DFT results

ScGaN$_{2}$ in P3m1, biaxially strained by +1.5% in the (0001) plane | RPBE | E$_{strained}$ − E$_{unstrained}$ 4.006 meV/atom | average in-plane normal stress (+ tensile, − compressive) 3.128 GPa
SbI in P6$_{3}$/mmc | DFT (PBE) (remark: doubtful) | average band velocity magnitude at E$_{F}$ 6.780 10⁵ m/s
α-Ti in P63/mmc, -2.4% biaxial strain in the (0001) plane | DFT (PBE) | basal-plane ρλ 13.73 10⁻¹⁶ Ω m² | ρλ along the c-axis 9.746 10⁻¹⁶ Ω m² | E$_{strained}$ − E$_{unstrained}$ 12.76 meV/atom | average in-plane normal stress (+ tensile, − compressive) -5.006 GPa
Ti2CGa MAX phase in P63/mmc | DFT-LDA | N(E) within ~0.2 eV of E$_{F}$ 0.341 states/eV per atom